Computed values

| Formula | Symmetry | Method | Remark | Total-energy difference E − E_P21/c [meV per atom] |
|---|---|---|---|---|
| HfO2 | P42/nmc | PW91 | doubtful: it includes the strain energy of another functional's geometry | 48.73 |